Calculated properties

crystal; space group; case; lab value; theory; result
LuFe4P2; P42/mnm; -; -; DFT (r2SCAN); "density 8.10 g/cm^3; energy above the convex hull of competing phases 35 meV/atom; atomisation energy per atom 4.88 eV/atom; density of states at the Fermi level 0.53 per eV per atom"
ZrTa2Tl; Cmcm; no spin; -; DFT (r2SCAN); "density 12.60 g/cm^3; atomisation energy per atom 5.88 eV/atom; density of states at the Fermi level 1.02 per eV per atom"
RbVN2; I-42d; -; -; r2SCAN+rVV10; "density 4.07 g/cm^3; energy above the convex hull of competing phases -176 meV/atom; atomisation energy per atom 4.83 eV/atom"
Co3Ni12Bi; P4/mmm; -; -; DFT (r2SCAN); "density 9.91 g/cm^3; energy above the convex hull of competing phases 107 meV/atom; atomisation energy per atom 4.42 eV/atom; density of states at the Fermi level 1.03 per eV per atom"
GeSe2; P42/nmc; -; "GeSe2 (layered, α-GeS2 type, P21/c): density 4.39 g/cm³; GeSe2 (phase not stated): cohesive energy 3.14 eV per atom (heats of formation)"; DFT (r2SCAN); "density 4.77 g/cm^3; energy above the convex hull of competing phases 45 meV/atom; atomisation energy per atom 3.25 eV/atom"
NaSr4SnSe2S2; P2/c; -; -; DFT (r2SCAN); "density 4.03 g/cm^3; energy above the convex hull of competing phases 46 meV/atom; atomisation energy per atom 4.19 eV/atom"
Dy2O3; R-3m; -; Dy2O3 (bcc, Ia-3): density 8.15 g/cm³; DFT (r2SCAN); "density 9.07 g/cm^3; energy above the convex hull of competing phases 202 meV/atom"
Y3Zr7Pt7Au3Pb7Sn3; R3m; -; -; r2SCAN+rVV10; "density 11.23 g/cm^3; energy above the convex hull of competing phases 66 meV/atom; atomisation energy per atom 5.58 eV/atom"
Rb2NaCa4CuI12; C2/m; -; -; DFT (r2SCAN); "density 3.71 g/cm^3; energy above the convex hull of competing phases 27 meV/atom; atomisation energy per atom 3.11 eV/atom"
double perovskite LiSr2OsO6; -; -; -; DFT (r2SCAN); "density 6.45 g/cm^3; energy above the convex hull of competing phases -45 meV/atom; atomisation energy per atom 5.25 eV/atom"
ZrZnGa2; P4/mmm; -; -; DFT (r2SCAN); "density 7.44 g/cm^3; energy above the convex hull of competing phases -12 meV/atom; atomisation energy per atom 3.74 eV/atom; density of states at the Fermi level 0.22 per eV per atom"
K8Zn4Ge4O15(O2); P21; -; -; DFT (r2SCAN); "density 3.77 g/cm^3; energy above the convex hull of competing phases 28 meV/atom; atomisation energy per atom 4.12 eV/atom"
HgZnGa3As3Se2; Cm; -; -; r2SCAN+rVV10; "density 6.04 g/cm^3; energy above the convex hull of competing phases 26 meV/atom; atomisation energy per atom 3.08 eV/atom"
V2W2O11; C2/m; -; -; r2SCAN+U+rVV10; "density 5.49 g/cm^3; energy above the convex hull of competing phases 26 meV/atom"
Ni6GaSi; P4/mmm; -; -; DFT (r2SCAN); "density 8.71 g/cm^3; energy above the convex hull of competing phases -2 meV/atom; atomisation energy per atom 4.77 eV/atom; density of states at the Fermi level 0.62 per eV per atom"
MgPtTeO6; P6322; -; -; DFT (r2SCAN); "density 6.86 g/cm^3; energy above the convex hull of competing phases 71 meV/atom; atomisation energy per atom 4.30 eV/atom"